Mo(PF₃)₅ on O-precovered Mo(110) (6.8 O/nm²), cell cross-section 1.75 nm^2
functional: rev-vdW-DF2
remark: a bond is so stretched that an adsorbate may be little more than its pieces
shortest adsorbate-surface Mo-Mo bond length: 2.74 angstrom
minimum adsorbate–surface F–Mo distance: 2.27 angstrom
minimum adsorbate–surface P–Mo distance: 2.31 angstrom
longest fluorine-phosphorus bond length in the adsorbate: 1.73 angstrom
longest molybdenum-phosphorus bond length in the adsorbate: 2.98 angstrom
intra-adsorbate Mo–F bond length: 2.46 angstrom